Simulation summary

## reaction Al(CH3)3Cl* + NiCl* → Al(CH3)2Cl* + Ni(CH3)Cl* on the Al/Ni-terminated NiAl(110) surface
rev-vdW-DF2 results
remark: this method puts whole depositions too far uphill
reaction energy (each species adsorbed separately): -0.89 eV

## cyclo[CH(O)CHCHCHCH]* → C5H5* + O* on the Ir(211) surface
optB88-vdW//rev-vdW-DF2 results
remark: not checked against measurements
reaction energy (each species adsorbed separately): -0.87 eV